- Ca3Zn2O5 (space group P3m1): r²SCAN total magnetic moment per atom 0.0 μB/atom
- FeScSe3 (space group P-6m2): r2SCAN+rVV10 total magnetic moment per atom 0.0 μB/atom